BAs (space group F-43m, cubic), tensile loading in the [111] direction, uniaxial stress state
functional: r2SCAN
lateral strain ε<sub>lat</sub> parallel to [1-10] at 1% axial extension: -0.1 %
lateral strain ε<sub>lat</sub> parallel to [1-10] at 2.5% axial extension: -0.2 %
lateral strain ε<sub>lat</sub> parallel to [1-10] at 5% axial extension: -0.4 %
lateral strain ε<sub>lat</sub> parallel to [1-10] at 7.5% axial extension: -0.5 %
lateral strain ε<sub>lat</sub> parallel to [1-10] at 10% axial extension: -0.6 %
lateral strain ε<sub>lat</sub> parallel to [1-10] at 12.5% axial extension: -0.6 %

OH-terminated amorphous Al<sub>2</sub>O<sub>3</sub> (7.2 OH nm⁻²), isopropoxodimethylaluminium adsorbed on a full inhibitor layer of bis(dimethylamino)dimethylsilane (bound by SiMe2(NMe2)2 + H* → SiC4H12N* + C2H7N; 1.8 per nm²), A = 1.11 nm² per cell
functional: transition-state theory on ωB97M-V//r2SCAN+rVV10
remark: not checked against measurements; one patch of a glass that a learned potential made; the slab has a lower form; with estimated vibrations
activation energy for molecular desorption from the Arrhenius equation at 250 °C: 1.95 eV
log10(k<sub>des</sub>/s⁻¹) for molecular desorption at 150 °C: -1.8
log10(k<sub>des</sub>/s⁻¹) for molecular desorption at 250 °C: 2.6
log10(k<sub>des</sub>/s⁻¹) for molecular desorption at 350 °C: 5.6

free-standing Hf<sub>0.5</sub>Zr<sub>0.5</sub>O<sub>2</sub> slab (parent phase: polar orthorhombic Pca21, orientation: (011), cation layers: 8), c as the polar axis, Hf and Zr alternating plane by plane, 1 by 2 supercell of area 75 Å² with 1 O²⁻ shifted to its positive face from its negative face
functional: r2SCAN+rVV10
remark: not checked against measurements
mean bond length in cation plane 1 from the P+ surface: 2.075 angstrom
mean bond length in cation plane 2 from the P+ surface: 2.151 angstrom
mean bond length in cation plane 3 from the P+ surface: 2.152 angstrom
mean bond length in cation plane 4 from the P+ surface: 2.143 angstrom
mean bond length in cation plane 5 from the P+ surface: 2.139 angstrom
mean bond length in cation plane 6 from the P+ surface: 2.136 angstrom

a-InGaZnO<sub>4</sub> cooled at a rate of 270 × 10¹² K/s, O atom (bonded to 1 Ga and 3 Zn at 1.94 to 2.11 Å), no defects, quench #7
functional: LAK on r2SCAN geometries
remark: such values missed their lab check; a learned potential made the glass
¹⁷O C_Q: -2.33 MHz

reaction Ru(dmbd)(CO)3* + O* → Ru(CO)3* + CH3C(CH2)C(CH2)(CH3)O* on Ru(10-11), dmbd: 2,3-dimethylbutadiene
functional: optB88-vdW//rev-vdW-DF2
remark: this method puts whole depositions too far uphill; a ligand is bound by another atom than usual
reaction energy at infinite separation of the adsorbed species: 0.78 eV

dissociation of adsorbed CH<sub>2</sub>NH into adsorbed CHNH and H on Mo(111)
functional: rev-vdW-DF2
r(C···H) of the scissile bond in the transition structure: 1.64 angstrom
imaginary frequency of the transition state (magnitude, rigid slab): 985 cm^-1
q<sub>Bader</sub>(ads) at the TS: -0.94 e
ZPE correction to the forward barrier: -0.15 eV

4-layer stack of BN in Ab Ca Bc Cb stacking, sites labeled bottom to top, uppercase for anions and lowercase for cations
functional: HSE06 on r2SCAN+rVV10 geometries
remark: not checked against measurements
VBM relative to the vacuum level above (at 0.95 of the way from Γ to K): -6.626 eV
layer-projected weight of the valence band maximum (VBM) on layer 1 from the bottom: 0.00 %
layer-projected weight of the valence band maximum (VBM) on layer 2 from the bottom: 1 %
layer-projected weight of the valence band maximum (VBM) on layer 3 from the bottom: 38 %
layer-projected weight of the valence band maximum (VBM) on layer 4 from the bottom: 61 %
conduction band edge at M with respect to the vacuum level above the slab: -1.075 eV

reaction Mo(CO)₃(PH₃)⁺(g) → Mo(CO)₃(g) + PH₃⁺(g)
functional: ωB97M-V//ωB97X-D3(BJ)
remark: not checked against measurements; far from the other functionals
dissociation energy (T = 0 K): 3.84 eV

dried amorphous SiO2, with strained, exposed Si and 1.4 free OH per nm², reaction MoO2Cl2 → MoO2Cl2* (in which the surface's O-Si bond parts) at a full inhibitor layer of (dimethylamino)trimethylsilane (bound by SiMe3(NMe2) → SiC3H9* + C2H6N*; 0.7 per nm²), 1.45 nm² cell, gas at 10 Pa
functional: transition-state theory on rev-vdW-DF2//r2SCAN+rVV10
remark: not checked against measurements; an unconfirmed saddle; one patch of a glass that a learned potential made; the product can fall back, so it assumes a further step that takes 1 s; the slab has a lower form; with estimated vibrations
lg(r<sub>net</sub> / s⁻¹) per site, competing pathways excluded, T = 250 °C: -2.3
lg(r<sub>net</sub> / s⁻¹) per site, competing pathways excluded, T = 400 °C: -4.0
lg(r<sub>net</sub> / s⁻¹) per site, competing pathways excluded, T = 550 °C: -5.7

substitutional P on the Ti site 4.2 Å below the Si-terminated C49-TiSi<sub>2</sub>(021) surface, axes a < c < b, P relaxes off the site
functional: RPBE on rescaled rev-vdW-DF2 geometries
remark: the same calculation in rev-vdW-DF2 missed its lab check on pure metals; the real surface would probably be partly covered by its own adatoms
formation energy of substitutional P at the Ti site relative to PH<sub>3</sub>(g) − 3/2 H<sub>2</sub>(g) and Ti(s): 4.11 eV

the reaction O2* → 2 O* on Ir(111) precovered with 1.9 (MeCp) per nm², 1.61 nm² cell
functional: harmonic transition-state theory on RPBE//rev-vdW-DF2
remark: any barrier to entering the layer is left out
log10 of the reactive sticking coefficient at 300 °C, neglecting site blocking by the layer: 0.0

isolated system of one neutral copper atom and one neutral rhenium atom, lowest electronic state found, interaction energy divided by the bare nuclear Coulomb repulsion
functional: scalar-relativistic r2SCAN
remark: not checked against measurements; lacks spin-orbit coupling, which matters here
ratio of the interatomic potential to the unscreened nuclear Coulomb repulsion at 1.6 Å: 0.000397
ratio of the interatomic potential to the unscreened nuclear Coulomb repulsion at 1.8 Å: 9.95e-05
ratio of the interatomic potential to the unscreened nuclear Coulomb repulsion at 2 Å: -5.17e-05
ratio of the interatomic potential to the unscreened nuclear Coulomb repulsion at 2.2 Å: -0.000120

free-standing α-Ga<sub>2</sub>O<sub>3</sub> in the corundum structure (R-3c, (11-20) slab, thickness = 3 cation layers), hkl relative to a 5.0 Å × 5.0 Å × 13.4 Å cell, unpassivated
functional: one-shot HSE06 on r2SCAN+rVV10 orbitals and geometries
remark: not checked against measurements; it may have no barrier to the lower form; only metastable
surface energy (mean of both faces): 1.5 J/m^2
energy relative to the bulk β (C2/m) phase: 677.6 meV per cation

gaseous Cu2(C7H12N3)2 in the saturated vapor over solid Cu2(C7H12N3)2 (C7H12N3 has SMILES C1CN=C2[N-]CCCN2C1), molecular crystal, space group P21/c, 2 formula units per primitive cell
functional: r2SCAN+rVV10//rev-vdW-DF2
remark: the same calculation in rev-vdW-DF2 missed its lab check on differences between like compounds; melting and decomposition are ignored; a very soft mode may overstate the entropy and pressure
mole fraction in the saturated vapor at a total pressure of 1 Torr: 1

polar orthorhombic HfO<sub>2</sub> (space group Pca2<sub>1</sub>, orthorhombic), oxygen divacancy, charge +1, spin 1/2, on the O site with 3 Hf at a mean 2.10 Å and the O site with 4 Hf at a mean 2.18 Å, about C1 symmetry, nucleus: O with 4 Hf at 2.12 to 2.29 Å, 2.12 Å from the atom with the most spin
functional: DD-PBE0 on HSE06 geometries
remark: the electron may be partly the host's own
¹⁷O isotropic hyperfine coupling constant: -9.91 MHz
¹⁷O dipolar hyperfine coupling T (A∥ = a<sub>iso</sub> + 2T): -1.75 MHz
electric quadrupole interaction constant eQV_zz/h of O-17: -1.17 MHz
net spin within the atom's Voronoi cell: 0.011 electrons

O2 on Se's site in free-standing monolayer 1T-HfSe2
functional: HSE06
remark: the same atoms are lower as another defect; an unsure charge correction; such values missed their lab check
(0/2+) transition level above the valence band: -0.21 eV
(0/2+) transition level below the conduction band: 1.57 eV
vacuum-referenced (+2/0) charge transition level: -6.35 eV

zinc-blende GaAs (space group F-43m, cubic), F interstitial, [defect] = 1×10²⁰ cm⁻³, q = -1, ignoring scattering from mobile carriers
functional: r2SCAN + T-matrix and Boltzmann transport
remark: this method missed its lab check on dopants that give free carriers; the defect's scattering is probably a little low
lattice contribution to the thermal conductivity at 200 K: 33.0 W m⁻¹ K⁻¹
lattice contribution to the thermal conductivity at 400 K: 19.1 W m⁻¹ K⁻¹
lattice contribution to the thermal conductivity at 600 K: 13.5 W m⁻¹ K⁻¹

Ca-Zr codoped zincblende AlN with 4.17% and 4.17% of the cations replaced, respectively, 0 GPa, Al<sub>44</sub>Ca<sub>2</sub>Zr<sub>2</sub>N<sub>48</sub> quasirandom supercell, single configuration
functional: HSE06 on r2SCAN+rVV10 geometries
remark: this method missed its lab check
computed band gap (counting any defect levels): 3.2 eV

splitting of CHCHCHCCH* into CHCHCH* and CHC* on the RuAl(100) surface with aluminum as the outermost layer
functional: rev-vdW-DF2
remark: not checked against measurements
reaction energy at infinite separation of the adsorbed species: 0.59 eV

oxygen interstitial (O_i) in a-In-Ga-Zn-O with In:Ga:Zn = 2:1:3, averaged across sites, E<sub>F</sub> at the CBM, relative to half the O<sub>2</sub> energy
functional: DD-PBE0
remark: a learned potential made the glass; not checked against measurements, and a related check on crystals missed
E<sub>form</sub>, charge state 0: 0.77 eV
E<sub>form</sub>, charge state -2: -1.37 eV

Ta-doped Rh(110) (one substitutional Ta in the topmost layer)
functional: r2SCAN+rVV10 on rescaled rev-vdW-DF2 geometries
remark: the same calculation in rev-vdW-DF2 missed its lab check on pure metals
substitutional energy of Ta at the Rh site (μ_Ta and μ_Rh from the pure solids): -1.85 eV
energy of segregation from the corresponding site 5.2 Å deep to this site (negative if favorable): 0.37 eV

isolated system of one neutral neon atom and one neutral ruthenium atom, pair energy minus the sum of the isolated-atom energies, lowest state found
functional: scalar-relativistic LDA
remark: not checked against measurements
E<sub>int</sub> at R = 3 Å: -0.033 eV

non-crystalline In-Zn oxide of metal composition In:Zn = 1:1, In atom (bonded to 6 O; 3.88 Å from the defect) at interstitial H (charge -1; as H on metal; nearest metals Zn at 1.8 Å, In at 1.9 Å, Zn at 2.0 Å, Zn at 3.0 Å and In at 3.1 Å)
functional: r2SCAN
remark: such values missed their lab check, which had only other elements; a learned potential made the glass; it may ionize in a larger cell; usually not the lowest form at this charge
¹¹⁵In NQCC (C_Q): -123 MHz
EFG asymmetry parameter η: 0.89

the aqueous cleavage of the Si-N bond of Si(NH2)2F-NHSiH3 (a cluster model of silicon nitride) by HCl, 3 further explicit waters, etchant at 1 mol/L, its parts already together, an alternative to the lowest path found, associative path
functional: ωB97M-V/C-PCM//B3LYP-D4
remark: this method missed its lab check; ωB97M-V's Si-N barriers are far below those from measured etch rates
Δ‡G at 25 °C (greatest increase from the reactants or any preceding local minimum): 113.9 kJ/mol

AlCl2F adsorbed on Al/Co-terminated CoAl(110)
functional: r2SCAN+rVV10//rev-vdW-DF2
remark: the same calculation in rev-vdW-DF2 missed its lab check on binding energies; some starts fell apart, so it may be short-lived; the slab's lower magnetic state isn't used
adsorption free energy in the harmonic approximation at 200 °C and 10 Pa: -0.97 eV
adsorption free energy in the harmonic approximation at 300 °C and 10 Pa: -0.70 eV
adsorption free energy in the harmonic approximation at 400 °C and 10 Pa: -0.45 eV

one Co atom on free-standing graphene with a divacancy whose 4 rim atoms are each terminated by one H, adsorption configuration, supercell of 74 atoms excluding the adatom
functional: r2SCAN+rVV10
work function on the side with the atom: 4.10 eV

bilayer of α-In2Se3-type Ga2Se3 (fourfold side down) in AbBcA BcCaB stacking, sites labeled bottom to top, uppercase for anions and lowercase for cations
functional: HSE06 on r2SCAN+rVV10 geometries
remark: not checked against measurements
computed band gap: 0.6 eV

gaseous ReO2F2, name: difluorodioxorhenium
functional: ωB97M-V//ωB97X-D3(BJ)
remark: not checked against measurements
adiabatic ionization potential: 9.46 eV
vertical electron affinity: 2.22 eV
adiabatic electron affinity EA_ad: 2.74 eV
vertical detachment energy (VDE) of the anion: 3.65 eV

wurtzite GaN with Lu on 16.7% of the cation sites, (0001) film at +3% biaxial strain, one quasi-random Ga40Lu8N48 cell
functional: r2SCAN
remark: the same calculation in r2SCAN+rVV10 missed its lab check
ε<sub>xx</sub>^∞ (x ⊥ c): 5.85
extraordinary component of the high-frequency dielectric tensor, E ∥ c: 5.86

the gas-phase reaction TiCl3(OSiMe3) → TiCl3 + OSiMe3
functional: PBE0-D3(BJ)
remark: not checked against measurements
DH_298 (bond dissociation enthalpy): 452.4 kJ/mol
entropy of reaction at 298 K and 1 bar: 165 J/(mol K)

the gas-phase ion-pair formation e⁻ + GeF(dmamp) → GeF⁻ + dmamp⁺ (rearranged) + e⁻, dmamp: 1-dimethylamino-2-methyl-2-propoxo
functional: B2GP-PLYP-D3(BJ)//ωB97X-D3(BJ)
remark: not checked against measurements
thermodynamic threshold (T = 0 K): 8.55 eV

hydroxylated monoclinic ZrO<sub>2</sub>(-111) facet bearing 4.5 bridging OH groups per square nanometer, MoCl5 adsorbed on a full inhibitor layer of (dimethylamino)trimethylsilane (bound by SiMe3(NMe2) + H* → SiC3H9* + C2H7N; 3.0 per nm²), A = 1.33 nm² per cell
functional: optB88-vdW//r2SCAN+rVV10
remark: not checked against measurements
molecular adsorption energy (negative if bound): -0.55 eV